DFT (PBEsol) gives Zn4MgSeTe4 (space group Imm2) (lattice fixed to that of CdZn4SeTe4) (remark: doubtful) a mean electronic dielectric constant ε_∞ of 8.025 and a direction-averaged n(0) of 2.833.

DFT (PBEsol) predicts that Rb2CaThSe4 (space group P2/m) has a mean electronic dielectric constant ε_∞ of 5.122 and a direction-averaged n(0) of 2.263.